Formula, Space group, Case, Functional, Result, observed
Y2CrC2(101), Pnma, -, DFT-r2SCAN, E_surf 1.26 J/m2, -
La3MoO6, P-1, -, DFT-r2SCAN, crystal density 5.99 g/cc; E_hull (compound itself excluded from the hull) 68 meV per atom; cohesive energy 6.67 eV atom⁻¹, -
Mg3Mn2H16, P-4, -, DFT-r2SCAN, magnetic moment per atom 0.00 μB per atom, -
GaGe2Sb, Pmma, -, r2SCAN+rVV10, shear modulus 38 GPa; modulus of elasticity 94 GPa, -
MnBO3, C2/c, -, r2SCAN+U, crystal density 4.14 g/cc, -
Zn4HfN4, Pbam, -, "PET-OMat, harmonic, on a structure that the potential relaxed and DFT didn't", "lowest zone-center optical phonon frequency (MLIP, imaginary shown as negative) -46 1/cm; maximum phonon frequency at Γ from a machine-learned interatomic potential (no NAC) 687 1/cm; lowest cell-doubling zone-boundary phonon frequency (MLIP, imaginary modes shown as negative) -38 1/cm; MLIP minimum phonon frequency ω_min (negative if imaginary, otherwise 0) -46 1/cm; highest phonon wavenumber calculated with a machine-learning force field 687 1/cm", -
Ba2MgIrO6, Fm-3m, -, DFT-r2SCAN, shear modulus 80 GPa; modulus of elasticity 201 GPa, -
Cr2WO6, P321, -, r2SCAN+U, bulk modulus 209 GPa, -
LiReO4, F-43m, -, DFT-r2SCAN, E_form -1.97 eV atom⁻¹, LiReO4 (phase not stated): formation enthalpy = -1060.4 kJ/mol (298.15 K)
GdRuO4, Pca21, (100) surface, DFT-r2SCAN, E_surf 1.09 J/m2, -
Fe6AlSn, P-6m2, -, DFT-r2SCAN, maximum atomic magnetic moment μ_max 2.71 μB; saturation magnetization 1.70 T; absolute value of the spin polarization at EF 26 %; energy by which FM order is favored over the best competing order 47 meV per magnetic atom, -
Y3CuTe5(010), Cm, -, DFT-r2SCAN, E_surf 0.64 J/m2, -
Ni2MoO6, P-3, -, r2SCAN+U, theoretical Eg^dir 0.94 eV, -
ZrWOs, Imma, -, DFT-r2SCAN, shear modulus 85 GPa; modulus of elasticity 229 GPa, -
BaRuI6, Pmma, -, DFT-r2SCAN, mean atomic volume 44.7 Å3/atom, -
NiAs-type TiAs, P63/mmc, -, DFT-r2SCAN, theoretical energy band gap 0.00 eV, -